DFT results

Crystal; Symmetry; System; Functional; Remark; Result
tetragonal perovskite NbKO3; -; C(O) center (next to 1 Nb), 1 in 18; HSE; -; "net spin moment of the cell 2 μB; largest spin moment on one atom 1.153 μB"
Al2O3; Pbcn; Te(Al) center, 6.25% Te; r²SCAN; -; "net spin moment of the cell 1 μB; largest spin moment on one atom 0.219 μB"
alpha-NiMoO4; C2/m; Mg substituting for Mo (site 1 of 2), 1 in 4; r²SCAN; -; "net spin moment of the cell 6 μB; largest spin moment on one atom 1.629 μB"
In5Ga3P4As4; Cm; Ru substituting for Ga (site 2 of 3), 1 in 6; WC; doubtful: the moment doesn't fit the electron count, so bands are partly filled on this k-mesh; "net spin moment of the cell 0.553 μB; largest spin moment on one atom 0.250 μB"
ilmenite NbLiO3; -; Se(Li) center, 1 in 8; vdW-DF-cx; -; "net spin moment of the cell 1 μB; largest spin moment on one atom 0.456 μB"
RhInSr3O6; R-3c; Ru(Rh) center, 1 in 4; r2SCAN+rVV10; doubtful: the cell isn't fully relaxed; "net spin moment of the cell 1 μB; largest spin moment on one atom 0.703 μB"
Y3ScO6; R-3; Ge substituting for Sc (site 1 of 2), 1 in 4; r²SCAN; -; "net spin moment of the cell 1 μB; largest spin moment on one atom 0.281 μB"
ordered In0.5Ga0.5P0.75As0.25; Pm; Pb(In) center (site 1 of 4), 1 in 8; GGA-PBEsol; doubtful; "net spin moment of the cell 0.301 μB; largest spin moment on one atom 0.045 μB"
AmOBr; P4/nmm; Cu(i)⁰ center, 24-atom cell; LDA+U; -; "net spin moment of the cell 49 μB; largest spin moment on one atom 5.384 μB"
B4 MgSe; -; Hf(Mg) center, 1 in 24; AM05; doubtful: the moment doesn't fit the electron count, so bands are partly filled on this k-mesh; "net spin moment of the cell 1.745 μB; largest spin moment on one atom 0.987 μB"
alpha-Ga4GeO8; C2/m; Mo substituting for Ga (4-fold site), 12.5% Mo; r²SCAN; doubtful: the cells may differ in a second way, such as a distortion that only some of them made, so their differences needn't come from the stated change; "net spin moment of the cell 2.958 μB; largest spin moment on one atom 1.761 μB"
O1-NiO2; -; Cu(Ni) center, 1 in 9; vdW-DF-cx; -; "net spin moment of the cell 1 μB; largest spin moment on one atom 0.374 μB"
GaMoO4; I41md; Ga(Mo)⁰ center, 36-atom cell; r²SCAN; -; "net spin moment of the cell 2.999 μB; largest spin moment on one atom 0.603 μB"
thortveitite-type Sc2Ge2O7; -; Pb(Sc) center, 25% Pb; AK13; -; "net spin moment of the cell 0.972 μB; largest spin moment on one atom 0.305 μB"
GaNi9V2; P4/mmm; Si(Ga) center, 1 in 4; r²SCAN; doubtful; net spin moment of the cell 4.325 μB
MgSr2PoO6; C2/m; V(Sr)⁰ center, 30-atom cell; r²SCAN; -; "net spin moment of the cell 2 μB; largest spin moment on one atom 0.283 μB"